- orthorhombic SnBa$_3$O (space group No. 74), sulfur replacing oxygen, 1 in 6: DFT-r2SCAN theoretical gap between filled and empty levels 0.018 eV
- trigonal Al$_4$In$_3$ScN$_8$ (space group No. 156), cadmium replacing aluminum (site 2 of 4), 25% Cd: DFT-HSE06 theoretical gap between filled and empty levels 0.000 eV, net spin moment of the cell 0.997 μB, largest spin moment on one atom 0.687 μB
- trigonal Au$_2$CaBaAs$_2$ (space group No. 164), neutral gold vacancy defect, 24-atom cell: DFT-r2SCAN theoretical gap between filled and empty levels 0.000 eV
- tetragonal NiK$_3$O$_2$ (space group No. 136), neutral native oxygen interstitial, 24-atom cell: DFT-HSE06 theoretical gap between filled and empty levels 1.087 eV, net spin moment of the cell 6 μB, largest spin moment on one atom 1.512 μB
- monoclinic SrP$_3$ (space group No. 12), antimony replacing phosphorus (site 4 of 4), 1 in 24: DFT-PBEsol (remark: doubtful: the cell isn't fully relaxed) theoretical gap between filled and empty levels 0.176 eV
- triclinic ordered Sn$_{0.3125}$Ge$_{0.375}$Si$_{0.3125}$ (space group No. 1), neutral tin antisite on the germanium site (site 5 of 6), 32-atom cell: DFT-PBEsol theoretical gap between filled and empty levels 0.000 eV
- stannite-type SnCdCu$_2$Se$_4$, tungsten replacing copper, 1 in 8: DFT-HSE06 theoretical gap between filled and empty levels 0.000 eV
- CuAu-type InCuS$_2$, lithium replacing copper, 1 in 8: PBEsol+D3(BJ) theoretical gap between filled and empty levels 0.056 eV
- monoclinic Zn$_2$HgSeTe$_2$ (space group No. 8), iodine replacing tellurium (site 3 of 4), 25% I: r²SCAN+SOC theoretical gap between filled and empty levels 0.000 eV
- monoclinic NbOBrI$_2$ (space group No. 5), tin replacing niobium, 16.7% Sn: HSE06+D3(BJ) theoretical gap between filled and empty levels 0.000 eV
- trigonal AgScTe$_2$ (space group No. 164): DFT-PBEsol theoretical gap between filled and empty levels 0.000 eV
- LaPd3S4 (space group Pm-3n): DFT (LDA) theoretical gap between filled and empty levels 0.000 eV
- ε-InSe, chromium replacing indium (site 1 of 2), 25% Cr: HSEsol (remark: doubtful: the moment doesn't fit the electron count, so bands are partly filled on this k-mesh) theoretical gap between filled and empty levels 0.000 eV, net spin moment of the cell 3.869 μB, largest spin moment on one atom 3.640 μB
- rhombohedral RaB$_2$SnO$_6$ (space group No. 148), neutral radium vacancy defect, 40-atom cell: DFT-PBEsol (remark: doubtful: the cell's symmetry or starting geometry may have kept it from a lower structure) theoretical gap between filled and empty levels 0.000 eV
- tetragonal Bi$_2$MgO$_6$ (space group No. 136): mBEEF theoretical gap between filled and empty levels 0.000 eV
- Rb2AgCoCl6 (space group Fm-3m), Zn substituting for Co, 1 in 4: DFT-r2SCAN theoretical gap between filled and empty levels 0.000 eV
- rhombohedral Al$_3$GaP$_2$As$_2$ (space group No. 160), neutral gallium vacancy defect, 32-atom cell: DFT-PBEsol theoretical gap between filled and empty levels 0.000 eV
- orthorhombic InScMgS$_4$ (space group No. 74), antimony replacing sulfur (next to 1 In, 2 Mg and 1 Sc), 1 in 16: DFT-HSE06 theoretical gap between filled and empty levels 0.000 eV
- monoclinic Al$_3$In$_3$PAs$_5$ (space group No. 6), silicon replacing arsenic (site 3 of 5), 1 in 10: DFT-HSE06 theoretical gap between filled and empty levels 0.000 eV
- Rb2ThSnS4 (space group P2/m), neutral Sn vacancy, 32-atom cell: HSE03 theoretical gap between filled and empty levels 1.152 eV
- orthorhombic WCl$_2$Br$_2$ (space group No. 71), neutral bromine vacancy defect (site 1 of 2), 30-atom cell: DFT-r2SCAN theoretical gap between filled and empty levels 0.000 eV
- monoclinic ordered GaAs$_{0.5}$Sb$_{0.5}$ (space group No. 8), aluminum replacing gallium (site 4 of 8), 1 in 24: DFT-PBEsol theoretical gap between filled and empty levels 0.000 eV
- tetragonal SnSi$_2$As$_4$ (space group No. 111), neutral arsenic vacancy defect, 28-atom cell: DFT-r2SCAN theoretical gap between filled and empty levels 0.000 eV
- MgZn3W4O16 (space group P2), neutral Mg interstitial, 24-atom cell: M08-HX theoretical gap between filled and empty levels 4.355 eV, net spin moment of the cell 0.000 μB, largest spin moment on one atom 0.816 μB